Computed values

Al8PAs4Sb3 (R3m), on the lattice of Ga8PAs4Sb3 by DFT-r2SCAN -> average nearest-neighbor distance 2.480 Å, mean distance d_avg of the 4 nearest atoms from the Al site 2.524 Å
orthorhombic IrCuAl2 (No. 67) by DFT-r2SCAN -> largest Ir–ligand distance in the first coordination shell 3.156 Å